compound & symmetry & system & functional & result \\
\hline
triclinic ZnNaHP$_2$O$_7$ & P-1 & - & r2SCAN & energy above hull (E$_{hull}$) 0.0 meV/atom; cohesive energy E$_c$ 4.78 eV atom⁻¹; crystal density 3.39 g cm⁻³ \\
Na2CaPaF8 & I-4m2 & - & r2SCAN & magnitude of the spin contribution to the protactinium magnetic moment in the presence of SOC 0.72 Bohr magnetons; net spin moment with SOC 0.87 μB per formula unit \\
orthorhombic Zn$_5$Mg$_7$Ba & Imm2 & - & r2SCAN & Ba 5p orbital occupancy per atom 6.0; barycentre of the filled part of the Ba 5p band referenced to the Fermi energy -13.49 eV; Zn 3d orbital occupancy per atom 10; barycentre of the filled part of the Zn 3d band referenced to the Fermi energy -7.46 eV \\
tetragonal Be$_2$LiK$_2$F$_7$ & P-42$_1$m & - & r2SCAN & volume per atom 14 Å³ per atom \\
orthorhombic Al$_4$Cu$_2$LaSi & Pmm2 & - & r2SCAN & wavelength at the reflectance minimum 600 nm; R$_{min}$ at the reflectivity dip 54 % \\
trigonal Ga$_6$RuCa$_2$ & P-3m1 & - & r2SCAN & average QTAIM atomic volume of Ca 13.6 Å³; average QTAIM atomic volume of Ru 22.8 Å³; average QTAIM atomic volume of Ga 19.6 Å³ \\
tetragonal Heusler MnRh$_2$Sb & - & - & r2SCAN & shear modulus μ 74.8 GPa; Young modulus 197 GPa; transverse contraction ratio 0.32; crystal density 10.4 g cm⁻³; bulk modulus −V(∂P/∂V) 183 GPa; universal elastic anisotropy index 0.44 \\
monoclinic Co$_3$NiTlO$_8$ & C2/m & - & r²SCAN+U shifted to the HSE06 gap & n(589 nm) at 5° from the a axis 3.03; 589 nm index of refraction with vibration direction nearly normal to (001) 3.04; refractive index n along [010] at λ = 589 nm 3.52 \\
monoclinic RhAuSe$_4$ & C2/m & - & r2SCAN & Au 5d orbital occupancy per atom 9.5; barycentre of the filled part of the Au 5d band referenced to the Fermi energy -4.25 eV; Rh 4d orbital occupancy per atom 7.9; barycentre of the filled part of the Rh 4d band referenced to the Fermi energy -2.88 eV; Se 4p orbital occupancy per atom 4.2; barycentre of the filled part of the Se 4p band referenced to the Fermi energy -3.79 eV \\
monoclinic PuNaRb$_2$O$_4$ & P2/m & - & r²SCAN+U & NN Pu–O separation 1.97 Å; NN Na–O separation 2.42 Å; NN Rb–O separation 2.77 Å \\
LaCu2Si & R-3m & - & r2SCAN & electronic density of states at the Fermi level N(E$_F$) 0.63 per eV per atom \\
monoclinic TcCeSrN$_4$ & P2$_1$/m & - & r2SCAN & effective hole mass parallel to b 6.5 m₀; hole effective mass at 19° from the a axis 16 m₀; hole mass 19° off the ab-plane normal 45 m₀ \\
cubic ordered CoGa$_{0.5}$Al$_{0.5}$ & Fm-3m & - & r2SCAN & stiffness matrix element C$_{11}$ 294 GPa; stiffness matrix element C$_{12}$ 120 GPa; stiffness matrix element C$_{44}$ 144 GPa \\
orthorhombic Al$_4$PdIrCa$_2$ & Amm2 & - & r2SCAN & maximum ρλ over the transport axes 24.9 ×10⁻¹⁶ Ω m² \\
Ni9GaAl2 & P4/mmm & - & r2SCAN & volume per atom 11 Å³ per atom \\
NiPdAuIn & F-43m & 197Au Mössbauer spectrum & r2SCAN & nuclear quadrupole splitting of Au 0.00 mm/s \\
monoclinic AlAu$_2$Ca$_8$ & C2/m & - & r2SCAN & mean atoms-in-molecules (AIM) charge on Ca 1.17 e; mean atoms-in-molecules (AIM) charge on Au -3.18 e; mean atoms-in-molecules (AIM) charge on Al -3.03 e \\
monoclinic Ag$_2$SrGeSe$_2$S$_2$ & C2 & - & r2SCAN & ∂E$_g$/∂p -36.1 meV/GPa; calculated slope of E$_g$ versus the natural logarithm of volume 1.36 eV; calculated volume deformation potential of the minimum direct band gap 2.27 eV; bulk modulus −V(∂P/∂V) 37.8 GPa \\
orthorhombic BaNiSe$_2$O$_6$ & Pnma & - & r²SCAN+U & energy above hull (E$_{hull}$) 0.0 meV/atom; crystal density 5.05 g cm⁻³ \\
tetragonal Ga$_2$ZnCoCa & P4/mmm & - & r2SCAN & perceptual lightness L* 75; color coordinate a* -1; CIE 1976 b* coordinate -4; C* (CIELAB color) 4 \\
monoclinic SnScCuSe$_3$ & P2$_1$/m & - & r2SCAN & electronic band gap at the r2SCAN level without SOC 1.00 eV \\
monoclinic Sn$_2$CeNaBr$_8$ & P2/m & - & r²SCAN+U & average electron effective mass 34.00 m₀ \\
tetragonal Pt$_5$Ca$_2$Si$_2$ & P4/mmm & - & r2SCAN & volume per atom 17 Å³ per atom \\
tetragonal ZnPtLaGe$_2$ & I-4m2 & - & r2SCAN & average QTAIM atomic volume of La 21.7 Å³; average QTAIM atomic volume of Pt 23.1 Å³; average QTAIM atomic volume of Zn 13.9 Å³; average QTAIM atomic volume of Ge 18.9 Å³ \\
hexagonal GaFe$_2$ & P6$_3$/mmc & - & r2SCAN & magnetic moment at the Ga site -0.08 Bohr magnetons \\
tetragonal Ga$_2$Ru$_3$Ti & P4/mmm & - & r2SCAN & absorption cross section per unit volume of a small sphere in water from 400 to 700 nm 7.9 μm²/μm³; absorption cross section per unit volume of a small sphere in water from 700 to 1350 nm 8.3 μm²/μm³ \\
orthorhombic Mn$_3$Rb$_2$Se$_4$ & Ibam & - & r²SCAN+rVV10 & average QTAIM atomic volume of Rb 27.6 Å³; average QTAIM atomic volume of Mn 14.5 Å³; average QTAIM atomic volume of Se 36.2 Å³ \\
orthorhombic Al$_3$Ir$_2$NiTiSc$_2$ & Amm2 & - & r2SCAN & Ir 5d orbital occupancy per atom 8.0; barycentre of the filled part of the Ir 5d band referenced to the Fermi energy -3.04 eV; Al 3p orbital occupancy per atom 2.4; barycentre of the filled part of the Al 3p band referenced to the Fermi energy -3.12 eV \\
triclinic C$_{28}$H$_{22}$N$_2$O$_{18}$Sm$_2$ & P-1 & - & r²SCAN+rVV10 & electric field gradient V$_{zz}$ at N -4.93 ×10²¹ V/m²; (V$_{xx}$ − V$_{yy}$)/V$_{zz}$ at the N site 0.22; absolute value of the nuclear quadrupole coupling constant of nitrogen 2.44 MHz; highest NQR transition frequency for N 1.96 MHz \\
triclinic Cr$_2$Mo$_4$V$_5$ & P-1 & - & r2SCAN & electronic density of states at the Fermi level N(E$_F$) 0.78 per eV per atom \\
triclinic NaCo2(SO3)2(OH)·H2O & P-1 & - & r²SCAN+U+rVV10 & effective hole mass along a direction tilted 17° from the normal to the b–c plane 4.5 m₀; effective hole mass 17° away from the [011] direction 5.1 m₀; effective hole mass 14° away from the [1−11] direction 16 m₀ \\
Heusler SnHfCo$_2$ & Fm-3m & - & r2SCAN & cobalt 3d density of states at the Fermi energy per eV per cobalt atom 0.13; hafnium 5d density of states at the Fermi energy per eV per hafnium atom 0.29; tin 5s density of states at the Fermi energy per eV per tin atom 0.006; tin 5p density of states at the Fermi energy per eV per tin atom 0.096 \\